Simulation summary

wurtzite Zn0.67Mg0.33O(0001) film sandwiched between two Mo(110) electrodes under short-circuit boundary conditions, 8-cation-plane film, ordering with zigzag chains of the rarer cation, bcc Mo electrodes strained to the film lattice, single-domain polarization | HSE06 band edges on the r²SCAN+rVV10 line-up (remark: this method missed its lab check; the electrode is strained by up to 5.3%; an interface reacted; carriers spilled into the film in r2SCAN+rVV10, so barriers and fields reflect a pinned band edge, not the interface) | electron barrier Φe at the interface with negative bound polarization charge -0.25 eV | φBn at the interface where P points from the film into the electrode 0.38 eV | φBp at the interface where P points from the electrode into the film 3.70 eV | hole Schottky barrier height with polarization pointing toward the interface 3.07 eV
monoclinic hafnium(IV) oxide, complex formed by Sr at the Hf position and F at the O position, O site (3 × Hf, 2.04–2.14 Å), q = -1 | DFT (r2SCAN) (remark: such values missed their lab check, which had only other elements; the frozen core may make Hf's shifts 10 to 20% too large) | defect-induced change in the 4f binding energy of one hafnium atom 2.7 Å from the center of the defect (initial-state model, relative to the perfect crystal) 0.03 eV | defect-induced change in the 4f binding energy of one hafnium atom 3.1 Å from the center of the defect (initial-state model, relative to the perfect crystal) 0.08 eV | defect-induced change in the 4f binding energy of one hafnium atom 3.4 Å from the center of the defect (initial-state model, relative to the perfect crystal) -0.42 eV
amorphous InGaZnO_x (In/Ga/Zn molar ratio 2/3/1), O atom (neighbours Ga at 1.89 Å (which has 4 O), Ga at 1.97 Å (4 O), In at 2.20 Å (5 O); 1.97 Å from the defect) at an O vacancy (charge +2; the missing O was bonded to 1 In and 2 Ga; nearest metals Ga at 2.0 Å, In at 2.0 Å, Ga at 3.0 Å, Ga at 3.1 Å and Ga at 3.5 Å) | DFT (r2SCAN) (remark: such values missed their lab check; a learned potential made the glass; the sign means little, as η is near 1) | C_Q (e²qQ/h) of ¹⁷O 5.95 MHz | asymmetry parameter η of the electric field gradient tensor 0.88
AsH3 adsorbed on bare Ni(111), coverage 1.20 per nm², intact | vdW-DF2 (remark: the same calculation in r2SCAN+rVV10 missed its lab check; at best metastable, as a reacted form is lower in r2SCAN+rVV10) | adsorption energy E_ads (negative = exothermic) -0.55 eV